Simulation summary

| Compound | Symmetry | Case | Method | Remark | Result | observed |
|---|---|---|---|---|---|---|
| tetragonal Co2PtNi | P4/mmm | -1.6% biaxial strain in the (001) plane | OFR2 | - | density of states within about 0.2 eV of the Fermi level 0.830 states/eV per atom; mean Fermi velocity 3.811 10⁵ m/s; spin polarisation near the Fermi level -56.95 %; largest spin moment on one atom 1.818 μB | - |
| epsilon carbide (Fe3C) | - | -1.5% biaxial strain in the (0001) plane | PBEsol | - | density of states within about 0.2 eV of the Fermi level 0.843 states/eV per atom; spin polarisation near the Fermi level -30.81 %; largest spin moment on one atom 1.789 μB; magnetocrystalline anisotropy (positive for an easy axis) 0.045 meV/atom; magnetocrystalline anisotropy per volume (positive for an easy axis) 0.759 MJ/m³; orbital moment of the most magnetic element 0.042 μB | unstrained Fe3C (cementite, Pnma): magnetic anisotropy constant = 0.334 MJ/m³ (single crystal, 5 K, magnetocrystalline anisotropy energy, easy axis c, hard axis a) |
| tetragonal KCaTi2O6 | P4/mmm | - | LDA | - | density of states within about 0.2 eV of the Fermi level 0.440 states/eV per atom | - |
| tetragonal Sc8Si | I4/mmm | - | r²SCAN+SOC | - | density of states within about 0.2 eV of the Fermi level 1.630 states/eV per atom | - |
| SrCd5Bi4 | P-3m1 | -0.5% uniaxial strain along [11-20] | HSE06 | - | density of states within about 0.2 eV of the Fermi level 0.182 states/eV per atom | - |
| TiMo2Mn | F-43m | - | vdW-DF-C09 | - | density of states within about 0.2 eV of the Fermi level 0.700 states/eV per atom; mean Fermi velocity 4.173 10⁵ m/s | - |
| orthorhombic TiNi5 | Cmmm | -0.75% biaxial strain in the (001) plane | HSE06 | - | density of states within about 0.2 eV of the Fermi level 0.451 states/eV per atom; energy relative to the unstrained cell 1.102 meV/atom; mean in-plane stress, positive in tension -2.093 GPa | - |
| Hf3Ge2 | P4/mbm | at 10 GPa | LDA | - | density of states within about 0.2 eV of the Fermi level 0.678 states/eV per atom | - |
| CaAg6Sn2 | P4/mmm | on the lattice of SrAg6Sn2 | HSE06 | - | density of states within about 0.2 eV of the Fermi level 0.255 states/eV per atom | - |
| tetragonal Cd4HgSeTe4 | I4mm | on the lattice of Pb4HgSeTe4 | LDA | doubtful: a control may not isolate what it is meant to, or may not be quite as described | density of states within about 0.2 eV of the Fermi level 0.567 states/eV per atom | - |
| rhombohedral Y5P4Sb | R-3m | -3% biaxial strain in the (10-10) plane | v2-sregTM | - | density of states within about 0.2 eV of the Fermi level 0.156 states/eV per atom | - |
| Ru2Ni3Al3Si2 | Amm2 | +3% biaxial strain in the (001) plane | r2SCAN | - | density of states within about 0.2 eV of the Fermi level 0.331 states/eV per atom; energy relative to the unstrained cell 24.96 meV/atom; mean in-plane stress, positive in tension 10.43 GPa | - |
| body-centered cubic metallic silver | - | at 5 GPa | AM05 | - | density of states within about 0.2 eV of the Fermi level 0.269 states/eV per atom; mean Fermi velocity 14.12 10⁵ m/s | - |
| Cu2Ag | I4/mmm | - | rMS-RPBEl | - | density of states within about 0.2 eV of the Fermi level 0.289 states/eV per atom; mean Fermi velocity 10.25 10⁵ m/s | - |
| trigonal Zr3TiC2Sn2 | P3m1 | +3.6% uniaxial strain along [11-20] | HSE06 | - | density of states within about 0.2 eV of the Fermi level 0.323 states/eV per atom; energy relative to the unstrained cell 15.64 meV/atom; uniaxial stress, positive in tension 7.964 GPa | - |
| orthorhombic ZnInPO | Pmc21 | -2.25% uniaxial strain along [100] | v2-sregTM | - | density of states within about 0.2 eV of the Fermi level 0.069 states/eV per atom | - |